{"formula": "ordered K0.5Rb0.5LiCdO2", "sg": "Cm, No. 8", "xc": "r2SCAN+D3(BJ)", "ε∞ (isotropic average)": 3.695, "n∞ (orientational average)": 1.922}